Simulation summary

* Hf3Cu4Zn2 intermetallic [C2/m]: r2SCAN meta-GGA states at the Fermi level 0.64 per eV per atom
* marcasite-type CuSe2: r2SCAN meta-GGA electrons per atom (filled shells, Cu 3d) 9.6, band centre from the Fermi level (filled shells, Cu 3d) -2.78 eV, electrons per atom (filled shells, Se 4p) 4.4, band centre from the Fermi level (filled shells, Se 4p) -3.88 eV
* lithium yttrium copper oxide LiY4CuO8 [Cmmm]: r2SCAN meta-GGA hole mass (along a) 0.73 m_e, hole mass (along c) 0.73 m_e, hole mass (along b) 31 m_e
* YCu2Al [Fm-3m]: r2SCAN meta-GGA plasma frequency 4.99 eV, rms Fermi velocity 6.81 ×10⁵ m/s, resistivity times mean free path 13.9 ×10⁻¹⁶ Ω m²